When Ga$_{5}$As$_{4}$Sb (Imm2, no. 44) is calculated with GFN1-xTB (tight binding), the lowest Γ-point phonon frequency excluding acoustic modes (imaginary reported as negative) is 34.98 1/cm.

When Ba2TiMnO6 (Fm-3m) (on the lattice of Ba2ZrMnO6) is calculated with DFT-PBEsol, the lowest Γ-point phonon frequency excluding acoustic modes (imaginary reported as negative) is -261.2 1/cm.